Calculated properties

formula & case & theory & remark & result \\
\hline
[In(C10H13N2O8)(H2O)](aq) + H2O ⇌ [In(C10H12N2O8)(H2O)2]⁻(aq) + H⁺(aq) & ligand, in any protonation state: ethylenediaminetetraacetate & ωB97M-V/SMD//B3LYP-D4 with no outer waters and a literature proton hydration energy & this method missed its lab check; the method's mean absolute error on like measurements is 4.1 log units & ionisation constant pKa at 25 °C 0.7; standard-state reaction Gibbs free energy (25 °C) 4.0 kJ mol⁻¹ \\
homogeneous gas reaction in which SiHI2CH3 and Al(CH3)3 swap ligands to yield SiI2(CH3)2 and AlH(CH3)2 & - & PBE0-D3(BJ)//ωB97X-D3(BJ) & not checked against measurements & enthalpy of activation at 298 K (singlet pathway, from separated reactants) 63.2 kJ mol⁻¹ \\
Ge vacancy near the interface of coherently strained Si0.5Ge0.5 on a Si(001) substrate & 3.5 angstroms inside the Si0.5Ge0.5 from interface 1 & HISS & one site in one model; a nearby site is lower; a lower state of another sort isn't counted; the same calculation in HSE06 missed its lab check & E(0/-1) − E_V, with E_V of Si0.5Ge0.5 0.48 eV \\
Ga at the coincidence interface of Mo(001) with TiN(001) & one solute atom per 0.79 nm², matched at 8:9 surface cells, rotated by 45°, TiN strained by -0.7% and -0.7% & r2SCAN & not checked against measurements; an idealized interface, with no sites tried inside the TiN & free-surface segregation energy of a solute from a substitutional site in bulk Mo to the Mo fracture surface (negative if bound) -1.90 eV \\